First-principles data

Compound	Symmetry	System	Theory	Remark	Result
monoclinic HfO2	#14	Rh_Hf defect, charge +2, spin 3/2, about C1 symmetry, nucleus: O with 3 Hf at 2.05 to 2.12 Å, 5.18 Å from the atom with the most spin	DD-PBE0 on HSE06 geometries	a lower, rearranged state exists	isotropic ¹⁷O hyperfine coupling a -3.82 MHz; axial ¹⁷O hyperfine coupling b (A∥ = a + 2b) -4.97 MHz; net spin on the atom (in its Voronoi cell) 0.088 electrons
diamond cubic Si	Fd-3m	Sn on Si's site next to interstitial Cu, charge 0, spin 1/2, about C2v symmetry, nucleus: Si with 4 Si at 2.36 Å, 4.71 Å from the atom with the most spin, mean of 2 alike	r2SCAN on HSE06 geometries	probably depends on the cell's size	net spin on the atom (in its Voronoi cell) 0.004 electrons
Ru	P63/mmc	Mn-Mn pair (Mn on Ru's site), 96-site supercell, 4.25 Å apart, on lattice sites 4.27 Å apart, sharing 3 host neighbours, parallel moments	r2SCAN	the functionals find different magnetic states; this functional magnetizes the host in some of these cells, perhaps spuriously	magnetic moment of Mn 3.16 μB
alpha-quartz O2Si	#154	Sn_Si-P_Si pair, net spin moment: 0 μB for charge +1, 1 μB for charge 0	HISS	-	mass-weighted displacement ΔQ between the charge states (+1/0) 6.80 amu^½ Å; largest displacement of an atom between the charge states (+1/0) 0.78 Å
bare (100) face of TiN	-	B atom (bonded to 3 H, and to N and 2 Ti of the surface) of intact adsorbed BH3, surface coverage 0.86 nm⁻²	r2SCAN on r2SCAN+rVV10 geometries	-	Bader charge of B (ground state) 1.84 e; Bader charge of B (with the core hole, counting its charge) 0.22 e; adsorbate's gain of Bader electrons with the core hole (which overstates the charge transfer) 0.89
substitutional Ir at a top-layer Si site of the Si-terminated IrSi(011) surface	-	indices refer to a cell with b < a < c	rev-vdW-DF2	this method missed its lab check on pure metals; reference state: a whole plane shifted sideways, so it may depend on the slab's size	segregation energy (from the like site 4.5 Å deep, negative if this site is favored) -0.45 eV
unsupported (101) nanosheet comprising 4 cationic layers of orthorhombic Pca21-ZrO2	-	P along c, 1 F⁻ adsorbed on the P+ surface and 1 F substituting for O on the P− surface per 37 Å²	one-shot HSE06 on r2SCAN+rVV10 orbitals and geometries	not checked against measurements; the bare film is only metastable	energy change from the bare film (per pair of charges put on the faces, taking up HF and giving off H2O, negative if favorable) -3.358 eV; change in ionisation energy from the bare film (from the bulk band edge, mean of both faces) 1.17 eV
Ta	P42/mnm	interstitial Ni	RPBE on r2SCAN geometries	not checked against measurements	solution energy (against bulk Ni) 1.40 eV
SiH(CH3)3* → SiH(CH3)2* + CH3* step on acac-precovered Ir(111) (3.1 acac nm⁻²)	-	1.61 nm² cell, acac: acetylacetonate	rev-vdW-DF2	this method missed its lab check on clean surfaces' barriers; the layer has a lower arrangement that the search missed; the layer rearranges into a lower form than its reference; the search may have missed a lower arrangement of the layer; the barrier may be too low, as DFT didn't follow the whole path	activation barrier from the adsorbed reactant 2.60 eV; energy of the transition state relative to the gas-phase reactant 2.27 eV
F at the Σ13(510)[001] symmetric tilt GB in bcc W	-	number of solute atoms per unit GB area = 1.3 nm⁻²	r2SCAN	this method missed its lab check	segregation energy from its most stable site in bulk W (negative if bound) (most stable site) -3.70 eV
In-P cleavage by aqueous acetic acid in an In(OH)2(H2O)-PH2 cluster representing InP	-	with 3 extra explicit water molecules and 1 M etchant, route where the new group first attaches to the metal	ωB97M-V/SMD//B3LYP-D4	this method missed its lab check; the change with temperature is unreliable; the metal has fewer neighbors than in many solids, so may react far more easily than its film; the metal may hold too few waters; ωB97M-V's barriers on metals are below measured ones	log10 of the Eyring rate per bond in s⁻¹ (80 °C, 1 mol/L of etchant) -1.7
gaseous MoHF3	-	name: trifluorohydridomolybdenum	binary-encounter-Bethe (BEB) theory on G0W0 levels//ωB97X-D3(BJ)	not checked against measurements	electron-impact ionization rate coefficient (Maxwellian electrons, kT = 2 eV) 1e-16 m³/s; electron-impact ionization rate coefficient (Maxwellian electrons, kT = 3 eV) 9.7e-16 m³/s; electron-impact ionization rate coefficient (Maxwellian electrons, kT = 5 eV) 7.5e-15 m³/s; electron-impact ionization rate coefficient (Maxwellian electrons, kT = 10 eV) 4.6e-14 m³/s
amorphous In-Ga oxide (In:Ga = 1:5)	-	metal with a share of the trapped electrons at interstitial H (charge -1; with two electrons trapped on metals)	r2SCAN	such values missed their lab check, which had only other elements; a learned potential made the glass; some sites may ionize in a larger cell; most sites include a lasting rearrangement of the glass; most sites are probably less stable than at charge +1	size of the quadrupole coupling C_Q of ¹¹⁵In (mean over 23 sites where that is In) 329 MHz; size of the quadrupole coupling C_Q of ¹¹⁵In (lowest of 23 sites where that is In) 185 MHz; size of the quadrupole coupling C_Q of ¹¹⁵In (highest of 23 sites where that is In) 477 MHz; scatter (1σ) of the size of the quadrupole coupling C_Q of ¹¹⁵In (over 23 sites where that is In) 69 MHz; size of the quadrupole coupling C_Q of ¹¹⁵In (mean over the 3 sites where it's bonded to 3 O) 333 MHz; size of the quadrupole coupling C_Q of ¹¹⁵In (mean over the 16 sites where it's bonded to 4 O) 342 MHz
reactant complex of the gas-phase abstraction Ir(Me-amd)(CO)2 + Cl → Ir(CH3NC(CH3)NCH2)(CO)2 + HCl	-	doublet; Me-amd: N,N'-dimethylacetamidinate	PW6B95-D3(BJ)//ωB97X-D3(BJ)	not checked against measurements	enthalpy at 298 K relative to the separated reactants -177.1 kJ/mol
bixbyite In2O3	-	O_i-Hf_In pair, C1 geometry, q = -1	RPBE at r2SCAN's lattice	-	bond length O-Hf (at the defect, 80-site cell, one k-point) 2.022 Å
Rh	Fm-3m	C-O pair (interstitial C and interstitial O), 108-site supercell	r2SCAN	-	C-O distance (in the most stable configuration found) 4.15 Å
AlN (aluminum nitride)	-	Ca_Al-B_Al pair, charge -1, atom: Ca with 5 N at 2.20 to 2.77 Å, part of the defect	HSE06 ΔSCF on r2SCAN geometries	such values missed their lab check, which had only other elements	core-level Ca 2p binding-energy shift (relative to Ca on Al's site at charge -1) 0.25 eV
the gas-phase protolysis SiBr4 + (CH3)3CNH2 → SiBr3NHC(CH3)3 + HBr	-	-	PBE0-D3(BJ)//ωB97X-D3(BJ)	-	reaction enthalpy at 298 K 6.1 kJ/mol
antipolar Pbca polymorph of HfO2 containing 6.25% scandium in its cation sublattice and 3.12% hydrogen in its anion sublattice	-	zero stress, one Hf30Sc2O62H2 special quasirandom structure (SQS)	HSE06 on r2SCAN+rVV10 geometries	not checked against measurements	calculated band gap (counting any defect levels) 5.85 eV
gas-phase silylation reaction ZrF4 + SiHCl3 → Zr(SiCl3)F3 + HF	-	-	PBE0-D3(BJ)//ωB97X-D3(BJ)	not checked against measurements; DFT didn't confirm the whole path	transition-state enthalpy at 298 K (relative to the separated reactants, singlet path, step 1 of 2) 158.9 kJ/mol
MoO2Cl2 adsorbed on silicon-terminated Mo3Si(110) after deposition of 8.9 at./nm² of silicon	-	supercell area of 1.35 nm²	optB88-vdW//rev-vdW-DF2	the same calculation in rev-vdW-DF2 missed its lab check on clean surfaces; an adsorbed state may be short-lived; it may split as it lands	change in adsorption energy from the clean surface (positive if weaker) 0.32 eV
Ge	-	Li_i-Ga_Ge pair, at the measured lattice, charge 0, C3v symmetry, local vibrational mode: the highest of 2, mainly a stretch of Ga-Li	HSE06	-	harmonic wavenumber (64-site cell, one k-point) 388 cm-1
beta-Ga2O3	#12	Ag_Ga defect, charge 0, spin 1, on the Ga site with 6 O at a mean 2.00 Å, about Cs symmetry, nucleus: O with 3 Ga at 1.87 to 2.08 Å and 1 Ag at 2.12 Å, 2.12 Å from the atom with the most spin	r2SCAN on HSE06 geometries	in a test radical the isotropic part was over 25% off the all-electron value	isotropic ¹⁷O hyperfine coupling a -33.4 MHz; axial ¹⁷O hyperfine coupling b (A∥ = a + 2b) -16.2 MHz
amorphous indium gallium zinc oxide with an atomic ratio of In:Ga:Zn = 3:2:1	-	O atom (bonded to 3 In and 1 Ga; 2.68 Å from the defect) at an O vacancy holding two H (charge +2; as one H on metal and a hydroxyl; the missing O was bonded to 3 In and 1 Ga; nearest metals In at 2.1 Å, In at 2.2 Å, Ga at 2.4 Å, In at 2.4 Å and Ga at 3.7 Å)	r2SCAN	such values missed their lab check; a learned potential made the glass	quadrupole coupling C_Q of ¹⁷O 2.52 MHz; field-gradient asymmetry η 0.66